According to DFT-HSE06, Li on Zn's site next to a vacancy of O in InGaZnO4 (space group P2/m) (Ga and Zn ordered in rows, charge 0, spin 1/2, on the O site with 3 In and 1 Zn at a mean 2.12 Å, about Cs symmetry, nucleus: In with 5 O at 2.13 to 2.19 Å, with the most spin) (remark: this charge is never the stable one) has an indium-115 quadrupole coupling constant eQV_zz/h of 170 MHz, a η of 0.13, a spin-up minus spin-down electron count in the atom's Voronoi cell of 0.173 electrons, a site-projected net spin of s character (PAW sphere) of 0.047 electrons, a l = 1 component of the spin population in the atom's PAW sphere of 0.026 electrons and an atomic d spin population ρd (PAW sphere) of 0.008 electrons. At the r2SCAN+rVV10 level, the etch step (*O)3SiF + SF4(g) → (*O)2SiF2 + *OSF3 (SF4 breaking the Si-O back bond) on single-silanol-terminated (101) surface of α-cristobalite SiO2 with a hydroxyl density of 4.9 nm⁻² (periodic slab with a lateral area of 1.63 nm²) (remark: charges from the smooth valence density) shows a Bader effective charge of the reacting Si atom at the reaction's saddle point of 3.26 e, a Bader effective charge of the reacting O atom at the reaction's saddle point of -1.38 e, a Bader effective charge of the reacting S atom at the reaction's saddle point of 2.53 e and a Bader effective charge of the reacting F atom at the reaction's saddle point of -0.83 e.